Calculated properties

formula	symmetry	case	functional	result
TiNiAs2 (titanium nickel arsenide)	P-3m1	-	r2SCAN	compression modulus 137 GPa
LuBi12Sc11O48 (lutetium bismuth scandium oxide)	C2	-	r2SCANh	calculated E_gap with SO coupling 2.52 eV; mass per unit volume 7.25 g cm⁻³; energy relative to the most stable decomposition products 28 meV/atom
La4Ti9Si4O30	C2/m	-	r2SCAN	compression modulus 150 GPa
CsLaCdTe3 (cesium lanthanum cadmium telluride)	Cmcm	(041) surface plane	r2SCAN+rVV10	surface energy 0.37 J m-2